Task: estimate the PBEsol ΔSCF on r2SCAN+rVV10 geometries result for a Cl atom (bonded to Mo, and to Si of the surface) of intact adsorbed MoO2Cl2 on bare Si0.5Ge0.5(100), with buckled dimers (p(2×2)) (coverage 0.82 per nm²) (remark: not checked against measurements; one random arrangement of the alloy; at best metastable, as a reacted form is lower; less sure, as electrons probably drifted into a level that the hole pulls down).
Answer: ΔBE(Cl 2p3/2) vs. Cl bonded to Mo in MoO2Cl2(g) -2.13 eV

Q: What does r2SCAN ΔSCF on r2SCAN+rVV10 geometries give for a Cl atom (bonded to Nb, and to Ru of the surface; one of 2 alike) of intact adsorbed NbCl5 on bare Ru(0001) (coverage 0.99 per nm²) (remark: not checked against measurements)?
A: The ΔEB(Cl 2p3/2) + Φ(adsorbate-free surface), relative to the average over 5 Cl bonded to Nb in gaseous NbCl5 is -1.99 eV, the initial-state part of the Cl 2p3/2 shift (relative to Cl bonded to Nb in gaseous NbCl5, a mean over 5 such atoms, after adding the adsorbate-free surface's work function) is 0.42 eV and the final-state (screening) part of the Cl 2p3/2 shift (relative to Cl bonded to Nb in gaseous NbCl5, a mean over 5 such atoms, after adding the adsorbate-free surface's work function) is -2.41 eV.

Q: What does RPBE ΔSCF on r2SCAN+rVV10 geometries give for a Cl atom (in Cl3Si; bonded to Si, and to Cu of the surface; one of 2 alike) of reacted SiCl4 (split into Cl3Si (on Cu) and Cl (on Cu)) on clean Cu(100) surface (coverage 0.99 per nm²) (remark: not checked against measurements; other products may be lower)?
A: The ΔBE(Cl 2p3/2) vs. Cl bonded to Si in SiCl4(g) (adsorbate-free surface work function Φ added) is -3.01 eV.

Q: What does HSE06 ΔSCF on r2SCAN+rVV10 geometries give for a Cl atom (bonded to Ta, and to Si of the surface; one of 2 alike) of intact adsorbed TaCl5 on bare Si(100), with buckled dimers (p(2×2)) (coverage 0.85 per nm²) (remark: not checked against measurements; partly dissociated, with a bond stretched by over 18%; at best metastable, as a reacted form is lower)?
A: The ΔBE Cl 2p3/2 vs. gaseous TaCl5 reference averaged over 5 Cl atoms bonded to Ta is -1.52 eV.

Task: estimate the HSE06 ΔSCF on r2SCAN+rVV10 geometries result for a Cl atom (bonded to Si, and to Hf of the surface) of intact adsorbed Si2Cl6 on bare monoclinic HfO2(001) (coverage 0.95 per nm²) (remark: not checked against measurements; the surface is metastable, as it has a lower form; at best metastable, as a reacted form is lower).
Answer: ΔBE(Cl 2p3/2) vs. Cl bonded to Si in Si2Cl6(g) -1.24 eV

Task: estimate the PBEsol ΔSCF on r2SCAN+rVV10 geometries result for a Cl atom (bonded to Si, and to Zr of the surface; accepting an H bond from O) of intact adsorbed Si(nPr)Cl3 on monoclinic ZrO2(-111) hydroxylated to 4.5 bridged OH groups/nm² (coverage 0.75 per nm²) (remark: not checked against measurements; partly dissociated, with a bond stretched by over 18%; at best metastable, as a reacted form is lower; a bond of the surface opens).
Answer: Cl 2p3/2 core-level shift relative to Cl bonded to Si in gas-phase Si(nPr)Cl3 -2.48 eV

Q: What does RPBE ΔSCF on r2SCAN+rVV10 geometries give for a Cl atom (bonded to 3 Co of the surface; one of 2 alike) of the adsorbed product of the step SiH2Cl* → SiH2* + Cl* (earlier: SiH2Cl2 dissociates at its bond to Cl) on bare Co(0001) (coverage 1.19 per nm²) (remark: not checked against measurements; the product may have lower forms)?
A: The ΔBE(Cl 2p3/2) vs. Cl bonded to Si in SiH2Cl2(g) (adsorbate-free surface work function Φ added) is -2.95 eV.

Task: estimate the PBEsol ΔSCF on r2SCAN+rVV10 geometries result for a Cl atom (in Cl2HSi; bonded to Si) of reacted SiHCl3 (split into Cl2HSi (on Cu and O) and Cl (on Cu)) on bare (111) face of Cu2O (coverage 0.81 per nm²) (remark: not checked against measurements; another termination may be more stable; the surface is metastable, as it has a lower form; includes a rearrangement of the slab; other products may be lower; less sure, as electrons probably drifted into a level that the hole pulls down).
Answer: ΔBE(Cl 2p3/2) vs. Cl bonded to Si in SiHCl3(g) -1.04 eV

Task: estimate the HSE06 ΔSCF on r2SCAN+rVV10 geometries result for a Cl atom (bonded to 3 Y of the surface) of reacted HfCl4 (split into Cl3Hf (on O and Y) and Cl (on Y)) on OH-terminated bixbyite Y2O3(111) with a bridging OH density of 3.1 nm⁻² (coverage 0.52 per nm²) (remark: not checked against measurements; other products may be lower).
Answer: ΔBE(Cl 2p3/2) vs. Cl bonded to Hf in HfCl4(g) -4.17 eV

Task: estimate the r2SCAN ΔSCF on r2SCAN+rVV10 geometries result for a Cl atom (in Cl2Zr; bonded to Zr, and to Ga of the surface) of the adsorbed product of the step O-H* + O-ZrCl3* → (O)2ZrCl2* + HCl (earlier: ZrCl4 binds at O-H and loses Cl as HCl) on a-InGaZnO4 with OH coverage of 6.9 nm⁻² (coverage 0.86 per nm²) (remark: not checked against measurements; one small patch, and a learned potential made the glass; the surface is metastable, as it has a lower form; the product may have lower forms).
Answer: ΔBE(Cl 2p3/2) vs. Cl bonded to Zr in ZrCl4(g) -2.65 eV, initial-state contribution to the Cl 2p3/2 core-level shift relative to Cl bonded to Zr in gas-phase ZrCl4 -1.51 eV and final-state component ΔE_final of the Cl 2p3/2 shift from Cl bonded to Zr in ZrCl4 gas -1.14 eV

Task: estimate the r2SCAN ΔSCF on r2SCAN+rVV10 geometries result for a Cl atom (bonded to Si, and to La of the surface) of intact adsorbed SiMe3Cl on pristine hexagonal La2O3(0001) (coverage 0.83 per nm²) (remark: not checked against measurements; at best metastable, as a reacted form is lower; a little less sure, as it converged slowly).
Answer: Cl 2p3/2 core-electron binding energy (CEBE) shift referenced to Cl attached to Si in an isolated Si(CH3)3Cl molecule -0.54 eV and final-state (screening) part of the Cl 2p3/2 shift (relative to Cl bonded to Si in gaseous SiMe3Cl) -1.14 eV

Q: What does RPBE ΔSCF on r2SCAN+rVV10 geometries give for a Cl atom (bonded to Mo, and to Ir of the surface; one of 2 alike) of intact adsorbed MoCl5 on Ir(111), with a quarter layer of O in fcc hollows (2×2) (coverage 0.98 per nm²) (remark: not checked against measurements; may be in another magnetic state; at best metastable, as a reacted form is lower; a bond of the surface opens)?
A: The ΔBE(Cl 2p3/2) vs. Cl bonded to H in HCl(g) (adsorbate-free surface work function Φ added) is -4.18 eV.

Task: estimate the HSE06 ΔSCF on r2SCAN+rVV10 geometries result for a Cl atom (bonded to Ti; accepting an H bond from O; one of 2 alike) of intact adsorbed TiCl4 on hydroxyl-covered anatase TiO2(001) with a terminal OH density of 4.7 × 10¹⁴ cm⁻² (coverage 0.78 per nm²) (remark: not checked against measurements; the real surface's full reconstruction is left out; a bond of the surface opens).
Answer: ΔBE(Cl 2p3/2) vs. Cl bonded to Ti in TiCl4(g) -1.68 eV

Task: estimate the PBEsol ΔSCF on r2SCAN+rVV10 geometries result for a Cl atom (bonded to Mo; accepting 2 H bonds from N; one of 2 alike) of intact adsorbed MoO2Cl2 on AlN(10-10), with one F on each top Al and one H on each top N (coverage 1.08 per nm²) (remark: not checked against measurements).
Answer: ΔBE(Cl 2p3/2) vs. Cl bonded to Mo in MoO2Cl2(g) -1.80 eV

Task: estimate the PBEsol ΔSCF on r2SCAN+rVV10 geometries result for a Cl atom (in CH3AlCl; bonded to Al) of reacted AlMe2Cl (split into CH3AlCl2 (with Cl from the slab, on Cl) and CH3 (on Si)) on (101) face of alpha-cristobalite (SiO2) bearing 4.9 chlorine atoms per square nanometer (coverage 0.61 per nm²) (remark: not checked against measurements; other products may be lower).
Answer: ΔBE Cl 2p3/2 vs. gaseous AlMe2Cl reference (Cl bonded to Al) -0.70 eV

Task: estimate the PBEsol ΔSCF on r2SCAN+rVV10 geometries result for a Cl atom (bonded to 3 Pt of the surface; one of 2 alike) of the adsorbed product of the step TiCl3* → TiCl2* + Cl* (earlier: TiCl4 dissociates at its bond to Cl) on clean Pt(111) surface (coverage 0.94 per nm²) (remark: not checked against measurements; the program warned about the relaxation's electronic state; the product may have lower forms).
Answer: ΔBE(Cl 2p3/2) vs. Cl bonded to Ti in TiCl4(g) (adsorbate-free surface work function Φ added) -1.73 eV

Q: What does PBEsol ΔSCF on r2SCAN+rVV10 geometries give for a Cl atom (bonded to Si; Cl-Si 2.23 Å) of intact adsorbed Si2Cl6 on clean Ge(100)-p(2×2) surface with asymmetric dimers (coverage 0.78 per nm²) (remark: not checked against measurements; at best metastable, as a reacted form is lower)?
A: The ΔBE(Cl 2p3/2) vs. Cl bonded to Si in Si2Cl6(g) is -3.56 eV.

Q: What does r2SCAN ΔSCF on r2SCAN+rVV10 geometries give for a Cl atom (bonded to Mo, and to Ta of the surface; Cl-Mo 2.52 Å, Cl-surface Ta 2.46 Å; one of 2 alike) of intact adsorbed MoCl5 on bare cubic TaN(100), distorted (coverage 0.65 per nm²) (remark: not checked against measurements; the thin slab distorts; the surface is metastable, as it has a lower form; may be in another magnetic state; the slab is probably too thin, so it may be 0.4 eV off)?
A: The ΔBE(Cl 2p3/2) vs. Cl bonded to H in HCl(g) (adsorbate-free surface work function Φ added) is -5.12 eV, the Cl 2p3/2 BE shift, initial-state part (adsorbate-free surface WF added, reference: Cl bonded to H in gas-phase HCl) is -1.25 eV and the electronic relaxation part of the work-function-corrected chlorine 2p3/2 XPS shift vs. Cl attached to H in HCl vapour (Φ of the adsorbate-free surface added) is -3.87 eV.

Task: estimate the HSE06 ΔSCF on r2SCAN+rVV10 geometries result for a Cl atom (in Cl3Si; bonded to Si; one of 2 alike) of reacted SiCl4 (split into Cl3Si (on Ga and N) and Cl (on Ga)) on bare (10-10) face of GaN (coverage 1.01 per nm²) (remark: not checked against measurements; other products may be lower).
Answer: ΔBE(Cl 2p3/2) vs. Cl bonded to Si in SiCl4(g) -1.78 eV

Q: What does HSE06 ΔSCF on r2SCAN+rVV10 geometries give for a Cl atom (bonded to 2 In of the surface) of reacted SiMe3Cl (split into C3H9Si (on O) and Cl (on In)) on hydroxylated bixbyite In2O3(111), with 3.4 bridging OH per nm² (coverage 0.56 per nm²) (remark: not checked against measurements; other products may be lower)?
A: The Cl 2p3/2 core-electron binding energy (CEBE) shift referenced to Cl attached to Si in an isolated Si(CH3)3Cl molecule is -2.98 eV.

Task: estimate the PBEsol ΔSCF on r2SCAN+rVV10 geometries result for a Cl atom (bonded to Nb; accepting 2 H bonds from N; one of 5 alike) of intact adsorbed NbCl5 on β-Si3N4(0001) with 6.0 NH2 and 6.0 NH per nm² (coverage 0.67 per nm²) (remark: not checked against measurements; less sure, as electrons probably drifted into a level that the hole pulls down).
Answer: ΔBE Cl 2p3/2 vs. gaseous NbCl5 reference averaged over 5 Cl atoms bonded to Nb -2.84 eV

Q: What does PBEsol ΔSCF on r2SCAN+rVV10 geometries give for a Cl atom (bonded to W, and to 2 Rh of the surface; Cl-W 2.59 Å, Cl-surface Rh 2.49 to 2.52 Å) of intact adsorbed WOCl4 on clean Rh(111) surface (coverage 1.01 per nm²) (remark: not checked against measurements; partly dissociated, with a bond stretched by over 18%; at best metastable, as a reacted form is lower)?
A: The ΔBE(Cl 2p3/2) vs. Cl bonded to W in WOCl4(g) (adsorbate-free surface work function Φ added) is -1.88 eV.

Task: estimate the PBEsol ΔSCF on r2SCAN+rVV10 geometries result for a Cl atom (in AlCl2; bonded to Al; Cl-Al 2.16 Å) of reacted AlCl3 (split into AlCl2 (on F and O) and Cl (on Zn)) on fluorinated wurtzite ZnO(10-10) slab, 11.9 F per nm² (coverage 0.75 per nm²) (remark: not checked against measurements; the surface is metastable, as it has a lower form; other products may be lower).
Answer: ΔBE(Cl 2p3/2) vs. Cl bonded to Al in AlCl3(g) -1.04 eV

Q: What does r2SCAN ΔSCF on r2SCAN+rVV10 geometries give for a Cl atom (in Cl3Ti; bonded to Ti, and to Pd of the surface; one of 3 alike) of the adsorbed product of the step TiCl4 → TiCl3* + Cl* on clean Pd(111) surface (coverage 0.95 per nm²) (remark: not checked against measurements; the product may have lower forms)?
A: The ΔBE(Cl 2p3/2) vs. Cl bonded to Ti in TiCl4(g) (adsorbate-free surface work function Φ added) is -2.61 eV, the Cl 2p3/2 BE shift, initial-state part (adsorbate-free surface WF added, reference: Cl bonded to Ti in gas-phase TiCl4) is -0.07 eV and the electronic relaxation part of the work-function-corrected chlorine 2p3/2 XPS shift vs. Cl attached to Ti in TiCl4 vapour (Φ of the adsorbate-free surface added) is -2.54 eV.

Q: What does PBEsol ΔSCF on r2SCAN+rVV10 geometries give for a Cl atom (in Cl3Nb; bonded to Nb, and to Si of the surface; Cl-Nb 2.91 Å, Cl-surface Si 2.13 Å) of reacted NbCl5 (split into Cl3Nb (on Ni and Si), Cl (on Si) and Cl (on Ni and Si)) on clean NiSi(010) (Pnma setting, b the shortest axis) (coverage 0.89 per nm²) (remark: not checked against measurements; the thin slab distorts; the surface is metastable, as it has a lower form; other products may be lower)?
A: The ΔEB(Cl 2p3/2) + Φ(adsorbate-free surface), relative to the average over 5 Cl bonded to Nb in gaseous NbCl5 is -2.47 eV.

Q: What does r2SCAN ΔSCF on r2SCAN+rVV10 geometries give for a Cl atom (bonded to Nb) of intact adsorbed NbCl5 on bare RuAl(110) (coverage 1.00 per nm²) (remark: not checked against measurements; at best metastable, as a reacted form is lower; a charge-transfer final state, so the main line may lie higher)?
A: The ΔEB(Cl 2p3/2) + Φ(adsorbate-free surface), relative to the average over 5 Cl bonded to Nb in gaseous NbCl5 is -3.85 eV and the final-state (screening) part of the Cl 2p3/2 shift (relative to Cl bonded to Nb in gaseous NbCl5, a mean over 5 such atoms, after adding the adsorbate-free surface's work function) is -1.99 eV.

Q: What does PBEsol ΔSCF on r2SCAN+rVV10 geometries give for a Cl atom (bonded to Cl) of intact adsorbed Cl2 on a-Al2O3 (7.2 F/nm²) (coverage 0.90 per nm²) (remark: not checked against measurements; one small patch, and a learned potential made the glass; the surface is metastable, as it has a lower form; less sure, as electrons probably drifted into a level that the hole pulls down)?
A: The Cl 2p3/2 core-level shift with respect to Cl bound to another Cl in gaseous Cl2 is -0.80 eV.

Task: estimate the RPBE ΔSCF on r2SCAN+rVV10 geometries result for a Cl atom (bonded to Ti of the surface; one of 2 alike) of the adsorbed product of the step TiCl3* → TiCl2* + Cl* (earlier: TiCl4 dissociates at its bond to Cl) on bare (100) face of TiN (coverage 0.86 per nm²) (remark: not checked against measurements; the product may have lower forms).
Answer: ΔBE(Cl 2p3/2) vs. Cl bonded to Ti in TiCl4(g) (adsorbate-free surface work function Φ added) -5.35 eV

Q: What does HSE06 ΔSCF on r2SCAN+rVV10 geometries give for a Cl atom (in Cl5Si2; bonded to Si; one of 5 alike) of reacted Si2Cl6 (split into Cl5Si2 (on As) and Cl (on Ga)) on bare GaAs(110) (coverage 0.74 per nm²) (remark: not checked against measurements; other products may be lower)?
A: The ΔBE(Cl 2p3/2) vs. Cl bonded to Si in Si2Cl6(g) is -1.30 eV.